Computed values

celsian-type BaAl<sub>2</sub>Ge<sub>2</sub>O<sub>8</sub>, Ga<sub>Ge</sub>, Wyckoff position 8f (0.14, 0.07, 0.89), at the chemical potential limit most favorable to the defect | r²SCAN with HSE06 band edges | formation energy for E<sub>F</sub> in the middle of the band gap: 1.01 eV
rhombohedral Te [No. 148], v<sub>Te</sub>, growth conditions giving the lowest defect formation energy | r²SCAN+rVV10 with HSE06 band edges | formation energy for E<sub>F</sub> in the middle of the band gap: 0.59 eV
orthorhombic YCoO<sub>3</sub>, Mg<sub>Y</sub>, in equilibrium with the host's decomposition products | r²SCAN with HSE06 band edges (remark: further charges may be stable) | formation energy for E<sub>F</sub> in the middle of the band gap: 1.72 eV
La2ZnTiO6 [P21/c], interstitial H, in the growth that favours it most | r²SCAN with HSE06 band edges | formation energy for E<sub>F</sub> in the middle of the band gap: 1.01 eV
monoclinic Al<sub>2</sub>Se<sub>3</sub> [No. 9], Ti<sub>Al</sub>, Wyckoff 4a (0, 0.07, 0), at the chemical potential limit that most favors the defect | r²SCAN with HSE06 band edges | formation energy for E<sub>F</sub> in the middle of the band gap: 0.75 eV
rhombohedral K<sub>4</sub>Er<sub>3</sub>ScO<sub>8</sub> [No. 166], Cr<sub>Sc</sub>, growth conditions giving the lowest defect formation energy | r²SCAN with HSE06 band edges | formation energy for E<sub>F</sub> in the middle of the band gap: 0.63 eV
Mg2SeS [P3m1], interstitial Mg, in the growth that favours it most | r²SCAN with HSE06 band edges (remark: further charges may be stable) | formation energy for E<sub>F</sub> in the middle of the band gap: 0.28 eV
alpha-GeTe [No. 160], Si<sub>Te</sub>, growth conditions giving the lowest defect formation energy | r²SCAN+rVV10 with HSE06 band edges (remark: further charges may be stable) | formation energy for E<sub>F</sub> in the middle of the band gap: 0.98 eV
monoclinic BiSb<sub>3</sub>Te<sub>6</sub> [No. 8], Pb<sub>Bi</sub>, growth conditions giving the lowest defect formation energy | r²SCAN+rVV10 with HSE06 band edges | formation energy for E<sub>F</sub> in the middle of the band gap: -0.10 eV
beta-Sr<sub>2</sub>SiO<sub>4</sub>, F<sub>O</sub>, 4e (0.29, 0.0, 0.57), under optimal growth conditions for forming this defect | r²SCAN with HSE06 band edges | formation energy for E<sub>F</sub> in the middle of the band gap: 0.23 eV
orthorhombic Cd<sub>2</sub>ZnS<sub>3</sub> [No. 44], Er<sub>Cd</sub>, growth conditions giving the lowest defect formation energy | r²SCAN with HSE06 band edges | formation energy for E<sub>F</sub> in the middle of the band gap: 0.50 eV
Sc4In2O9 [P-3c1], Zr on Sc's site, site 4d at 1/3 2/3 0.02, in the growth that favours it most | r²SCAN with HSE06 band edges | formation energy for E<sub>F</sub> in the middle of the band gap: -0.46 eV
cubic Zn<sub>2</sub>Ti<sub>3</sub>O<sub>8</sub>, v<sub>O</sub>, 24e (0.11, 0.14, 0.39), under optimal growth conditions for forming this defect | r²SCAN with HSE06 band edges (remark: further charges may be stable) | formation energy for E<sub>F</sub> in the middle of the band gap: -0.42 eV
Ge2ON2 [Cmc21], C on N's site, in equilibrium with the phases into which the crystal would decompose | r²SCAN with HSE06 band edges (remark: further charges may be stable) | formation energy for E<sub>F</sub> in the middle of the band gap: 2.50 eV
orthorhombic Mg<sub>2</sub>OSe [No. 59], Co<sub>Mg</sub>, Wyckoff 2a (0.25, 0.25, 0.17), at the chemical potential limit that most favors the defect | r²SCAN with HSE06 band edges | formation energy for E<sub>F</sub> in the middle of the band gap: 0.61 eV
tetragonal Ag<sub>2</sub>MgGeS<sub>4</sub> [No. 82], v<sub>Mg</sub>, growth conditions giving the lowest defect formation energy | r²SCAN with HSE06 band edges (remark: further charges may be stable) | formation energy for E<sub>F</sub> in the middle of the band gap: 1.07 eV
triclinic SbPS<sub>4</sub> [No. 2], S<sub>i</sub>, growth conditions giving the lowest defect formation energy | r²SCAN+rVV10 with HSE06 band edges | formation energy for E<sub>F</sub> in the middle of the band gap: 0.98 eV
LiGeSe2 [P-1], Cl on Se's site, site 2i at 0.26 0.66 0.07, in the growth that favours it most | r²SCAN with HSE06 band edges (remark: further charges may be stable) | formation energy for E<sub>F</sub> in the middle of the band gap: 0.85 eV
tetragonal K<sub>2</sub>UO<sub>4</sub> [No. 139], v<sub>K</sub>, growth conditions giving the lowest defect formation energy | r²SCAN with HSE06 band edges | formation energy for E<sub>F</sub> in the middle of the band gap: 0.76 eV
monoclinic Bi<sub>2</sub>WO<sub>4</sub>(TeO<sub>3</sub>)<sub>2</sub> [No. 15], Sn<sub>Bi</sub>, growth conditions giving the lowest defect formation energy | r²SCAN+rVV10 with HSE06 band edges | formation energy for E<sub>F</sub> in the middle of the band gap: 1.72 eV
orthorhombic Ag<sub>2</sub>SnGeS<sub>4</sub> [No. 31], v<sub>S</sub>, Wyckoff site 4b, x = 0.2, y = 0.19, z = 0.59, growth conditions minimizing the defect formation energy | r²SCAN with HSE06 band edges (remark: further charges may be stable) | formation energy for E<sub>F</sub> in the middle of the band gap: 0.97 eV
CaGa2Se4 [I422], Li on Ca's site, in the growth that favours it most | r²SCAN+rVV10 with HSE06 band edges (remark: further charges may be stable) | formation energy for E<sub>F</sub> in the middle of the band gap: 0.10 eV
tetragonal Li<sub>5</sub>TlO<sub>4</sub> [No. 137], Li<sub>i</sub>, growth conditions giving the lowest defect formation energy | r²SCAN with HSE06 band edges (remark: further charges may be stable) | formation energy for E<sub>F</sub> in the middle of the band gap: -0.06 eV
rhombohedral CdGaSbS [No. 160], C<sub>Sb</sub>, growth conditions giving the lowest defect formation energy | r²SCAN+rVV10 with HSE06 band edges | formation energy for E<sub>F</sub> in the middle of the band gap: 2.05 eV